DFT results

## V_O near the m-HfO₂(001)/a-SiO₂ interface, 2.5 Å into monoclinic HfO₂ from interface 1, site bonded to 4 Hf
HSE06 results
remark: one site in one model; a metastable level; this method missed its lab check
vertical level above valence band of monoclinic HfO2 (charge +1 to 0): 4.58 eV
relaxation energy after the vertical transition (charge +1 to 0): 1.13 eV
vertical level above valence band of monoclinic HfO2 (charge 0 to +1): 2.37 eV
relaxation energy after the vertical transition (charge 0 to +1): 1.09 eV
mass-weighted displacement ΔQ between the charge states (+1/0): 3.9 amu^½ Å